Calculations on SrNi2O4 (P21/m) with r2SCAN+U and HSE06 yield a maximum polar LO phonon wavenumber of 682 1/cm.
With r²SCAN, we obtain for tetragonal ZnGeP2 (zinc germanium diphosphide) (No. 115) (at a temperature of 300 K) a κ_ph ∥ a of 54 W/(m K), a lattice thermal conductivity along the b axis of 54 W/(m K) and a κ_ph ∥ c of 45 W/(m K). Experimentally, ZnGeP2 (I-42d) has a thermal conductivity of 35 W/(m K) (single crystal, in the basal plane). Experimentally, ZnGeP2 (chalcopyrite, I-42d) has a thermal conductivity of 36 W/(m K) (single crystal, along c).
With HSE06+SOC, we obtain for AlSb (aluminium antimonide) a thermoelectric power of the undoped crystal at 900 K of -126 μV/K.
Calculations on cubic CdNi4Lu (No. 216) with r²SCAN yield a total e–ph coupling constant of 0.14, a percentage of the electron-phonon coupling constant λ from the three lowest branches of 12 %, a superconducting T_c of 0.00 K, a superconducting critical temperature T_c (anisotropic calculation) of 0.00 K, a phonon-enhanced Sommerfeld coefficient of 10 mJ/(K² mol of formula units) and a D(E_F) including both spins of 0.65 per eV per atom.
Calculations on LiAlMo2O8 (P-1) with r²SCAN yield an RMS displacement per Cartesian direction of Li atoms at 0 K of 9.3 pm, an RMS displacement per Cartesian direction of Li atoms at 300 K of 13.9 pm, an RMS displacement per Cartesian direction of O atoms at 0 K of 6.1 pm, an RMS displacement per Cartesian direction of O atoms at 300 K of 10.9 pm, an RMS displacement per Cartesian direction of Al atoms at 0 K of 4.4 pm and an RMS displacement per Cartesian direction of Al atoms at 300 K of 8.1 pm.
With r²SCAN, we obtain for hexagonal CoNa6S4 (No. 186) a constant-volume specific heat capacity at 298 K of 0.789 J g⁻¹ K⁻¹.
Calculations on ErCrTeO6 (P-31c) with r2SCAN+U yield a root-mean-square displacement of Er along one axis at 298 K of 0.064 Å, a root-mean-square displacement of Cr along one axis at 298 K of 0.058 Å, a root-mean-square displacement of Te along one axis at 298 K of 0.052 Å and a root-mean-square displacement of O along one axis at 298 K of 0.074 Å.
With r²SCAN, we obtain for CaMg(TeO3)2 (C2/c) an average on-site harmonic force constant for calcium of 142 N/m, an average on-site harmonic force constant for magnesium of 185 N/m, an average on-site harmonic force constant for tellurium of 511 N/m and an average on-site harmonic force constant for oxygen of 213 N/m.
With r²SCAN, we obtain for orthorhombic MgBa4Si2N6 (No. 70) an energy above hull (E_hull) of 0.0 meV/atom, a cohesive energy of 4.84 eV atom⁻¹ and a ρ_calc of 5.18 g cm⁻³.
With r²SCAN, we obtain for NdPtAl (Pnma) a room-temperature resistivity of 62.0 micro-ohm cm.
Calculations on orthorhombic SnTe2 (tin ditelluride) (No. 61) with r2SCAN+rVV10 (remark: has imaginary modes; may be too low, without LO-TO splitting) yield a highest phonon frequency ω_max of 166 1/cm.
With r²SCAN, we obtain for orthorhombic PtBa2H6 (No. 64) (at a temperature of 300 K) a 50% quantile of the κ_L-weighted phonon frequency distribution of 45 1/cm and a 90% quantile of the κ_L-weighted phonon frequency distribution of 91 1/cm.
Calculations on free holes in rhombohedral ZrCl (zirconium(I) chloride) (No. 166) with HSE06+SOC yield a thermopower at 600 K for a doping level of 1e+18 cm⁻³ of -32 μV/K, a thermopower at 600 K for a doping level of 1e+19 cm⁻³ of -31 μV/K, a thermopower at 600 K for a doping level of 1e+20 cm⁻³ of -18 μV/K and a thermopower at 600 K for a doping level of 1e+21 cm⁻³ of 28 μV/K.
Calculations on tetragonal K2AlF5 (dipotassium pentafluoroaluminate) (No. 123) with r²SCAN yield a strongest infrared line wavenumber of 638 1/cm, an integrated molar absorption coefficient of the strongest IR band of 699 km/mol, a summed IR intensity ΣI_IR of 1780 km/mol and a maximum polar LO phonon wavenumber of 702 1/cm.
With r2SCAN+rVV10, we obtain for K2AgSb (Cmcm) a highest linear electro-optical (Pockels) coefficient of 0.00 pm/V, a largest EO figure of merit n³r of 0.00 pm/V and a largest n³r divided by the dielectric constant along the field of 0.00 pm/V.
Calculations on electron carriers in tetragonal NbCu3O4 (No. 121) with HSE06+SOC yield a thermopower at 900 K for a doping level of 1e+18 cm⁻³ of -550 μV/K, a thermopower at 900 K for a doping level of 1e+19 cm⁻³ of -354 μV/K and a thermopower at 900 K for a doping level of 1e+20 cm⁻³ of -169 μV/K.
With r²SCAN, we obtain for tetragonal Nb3B2 (No. 127) an a-axis resistivity at 300 K of 11 micro-ohm cm and an electrical resistivity along the c axis at 300 K of 6.4 micro-ohm cm. In the lab, it shows a resistivity of 45 μΩ cm (300 K).
With r²SCAN, we obtain for LiMgAs (F-43m) a V/N of 19.5 Å^3/atom.
Calculations on free holes in B1 hafnium(IV) carbide with r2SCAN+SOC (remark: The undoped crystal's own electrons and holes change the coefficient by 10 μV/K or more up to 10²¹ per cm³ at 300 K, up to 10²¹ at 600 K and up to 10²¹ at 900 K, and the second set's often at heavier doping and lower temperature too. Those values, of which some even have their sign reversed, hang on the overlap, and on giving electrons and holes the same relaxation time. r2SCAN can close a real gap. HSE06 gives these bands no gap) yield a thermopower at 300 K for a doping level of 1e+18 cm⁻³ of -11 μV/K, a thermopower at 300 K for a doping level of 1e+19 cm⁻³ of -11 μV/K, a thermopower at 300 K for a doping level of 1e+20 cm⁻³ of -11 μV/K and a thermopower at 300 K for a doping level of 1e+21 cm⁻³ of -6 μV/K.
Calculations on holes in Hg(NO3)I (Pnma) with r2SCAN+SOC (remark: The holes are so heavy that they may hop rather than move in bands, which the calculation assumes) yield a thermopower at 900 K for a doping level of 1e+18 cm⁻³ of 828 μV/K, a thermopower at 900 K for a doping level of 1e+19 cm⁻³ of 630 μV/K, a thermopower at 900 K for a doping level of 1e+20 cm⁻³ of 432 μV/K and a thermopower at 900 K for a doping level of 1e+21 cm⁻³ of 232 μV/K.
With r2SCAN+rVV10 and r2SCAN, we obtain for orthorhombic NaGaCl4 (sodium tetrachlorogallate) (No. 19) an elastic tensor component C11 of 31.6 GPa, an elastic tensor component C12 of 11.4 GPa, an elastic tensor component C13 of 11.4 GPa, an elastic tensor component C22 of 29.0 GPa, an elastic tensor component C23 of 10.0 GPa and an elastic tensor component C33 of 24.2 GPa.
Calculations on electron carriers in tetragonal Rb2N3I (No. 127) with r2SCAN+SOC yield a thermopower at 600 K for a doping level of 1e+18 cm⁻³ of -587 μV/K, a thermopower at 600 K for a doping level of 1e+19 cm⁻³ of -391 μV/K, a thermopower at 600 K for a doping level of 1e+20 cm⁻³ of -207 μV/K and a thermopower at 600 K for a doping level of 1e+21 cm⁻³ of -70 μV/K.
Calculations on Ba3SrMg2Si4O14 (Cm) (at 600 K) with r²SCAN yield a lattice thermal conductivity κ_L of 1.7 W/(m K), an isotopically pure lattice thermal conductivity of 1.7 W/(m K), a lattice thermal conductivity at a grain size of 100 nm of 1.5 W/(m K), a lattice contribution to the thermal diffusivity of 0.70 mm²/s, a C_V per unit volume of 2.49 MJ/(m³ K) and a heat-capacity-weighted relative anharmonic linewidth (% of phonon frequency) of 4.7.
With r²SCAN, we obtain for rhombohedral Cr2ZnBaO8 (No. 148) (remark: without LO-TO splitting) a highest phonon wavenumber at q = 0 (without LO–TO splitting) of 953 1/cm.
With r2SCAN+rVV10, we obtain for orthorhombic CdGdCsTe3 (No. 63) (at a temperature of 300 K) a lattice thermal conductivity κ_L of 1.0 W/(m K), an isotopically pure lattice thermal conductivity of 1.0 W/(m K), a lattice thermal conductivity at a grain size of 100 nm of 0.81 W/(m K), a lattice contribution to the thermal diffusivity of 0.92 mm²/s, a C_V per unit volume of 1.09 MJ/(m³ K) and a heat-capacity-weighted relative anharmonic linewidth (% of phonon frequency) of 2.2.
Calculations on rhombohedral Tl3AsS3 (No. 160) with r2SCAN and r2SCAN+rVV10 yield a total (electronic + ionic) dielectric constant of 22.4.
Calculations on monoclinic CaP2 (No. 14) with r2SCAN+SOC (remark: The undoped crystal's own electrons and holes change the coefficient by 10 μV/K or more up to 10¹⁸ per cm³ at 900 K, and the second set's often at heavier doping and lower temperature too. Those values hang on the gap, and on giving electrons and holes the same relaxation time. r2SCAN usually makes a gap too narrow. HSE06 gives these bands a gap of 1.52 eV) yield an undoped electrical conductivity over relaxation time at 600 K of 0.00018 ×10¹⁸ per Ω m s and an undoped electrical conductivity over relaxation time at 900 K of 0.011 ×10¹⁸ per Ω m s.
Calculations on electrons in La3AlO6 (Cmc21) with r2SCAN+SOC yield a thermopower at 600 K for a doping level of 1e+18 cm⁻³ of -729 μV/K, a thermopower at 600 K for a doping level of 1e+19 cm⁻³ of -531 μV/K, a thermopower at 600 K for a doping level of 1e+20 cm⁻³ of -335 μV/K and a thermopower at 600 K for a doping level of 1e+21 cm⁻³ of -152 μV/K.
With r²SCAN, we obtain for cubic Mg2FeH6 (dimagnesium iron hexahydride) (No. 225) (at a temperature of 300 K) a 50% quantile of the κ_L-weighted phonon frequency distribution of 130 1/cm and a 90% quantile of the κ_L-weighted phonon frequency distribution of 285 1/cm.
With r²SCAN, we obtain for hexagonal In2CaP2 (No. 194) a root-mean-square displacement of Ca along one axis at 0 K of 0.053 Å, a root-mean-square displacement of In along one axis at 0 K of 0.040 Å and a root-mean-square displacement of P along one axis at 0 K of 0.050 Å.
Calculations on monoclinic Cd2MgTe3 (No. 9) (at a temperature of 300 K) with r2SCAN+rVV10 yield a median mean free path of heat carriers of 170 nm, a median v_g of heat-carrying phonons of 1.6 km/s and a thermal-conductivity-weighted median phonon lifetime of 96 ps.
With r²SCAN, we obtain for CaAl2As2 (R-3m) a root-mean-square displacement of Ca along one axis at 298 K of 0.097 Å, a root-mean-square displacement of Al along one axis at 298 K of 0.092 Å and a root-mean-square displacement of As along one axis at 298 K of 0.085 Å.